{"formula": "Cu2Pd3Ba", "sg": "P6/mmm", "xc": "r2SCAN+rVV10", "V/N [Å3/atom]": 18}
{"formula": "Zr16AlY15O56", "sg": "R-3m", "xc": "HSE06", "calculated band gap [eV]": 4.2}
{"formula": "CoNiAl2", "sg": "P4/mmm", "xc": "r2SCAN", "ΔE_f [eV per atom]": -0.6}
{"formula": "scheelite-type WBaO4(001) surface", "xc": "r2SCAN", "remark": "on (001), next to Ba, O and W", "DFT-r2SCAN reaction barrier for H2 dissociation from the adsorbed molecular precursor [eV]": 1.49, "H2 dissociation barrier starting from the gas-phase molecule at the r2SCAN level [eV]": 1.412, "r2SCAN transition-state energy for H2 dissociation [eV]": 1.41}
{"formula": "Hg2GeO4", "sg": "Pnma", "xc": "a search for surface states (r2SCAN)", "remark": "may differ on a face or cut of like energy", "calculated in-gap extent of unoccupied surface states below the bulk CBM [eV]": 0.00, "calculated band gap narrowing due to occupied surface states [eV]": 0.03, "calculated energy range of the band gap covered by surface states [eV]": 0.03}
{"formula": "Zr3Al", "sg": "P63/mmc", "case": "(0001) surface", "xc": "r2SCAN", "work function Φ [eV]": 4.0}
{"formula": "CdSb2O6(0001) surface", "sg": "P-31m", "xc": "r2SCAN+rVV10", "ionization potential [eV]": 7.4}
{"formula": "AlPd2Sr", "sg": "Pmmn", "xc": "r2SCAN", "ΔE_f [eV per atom]": -0.8}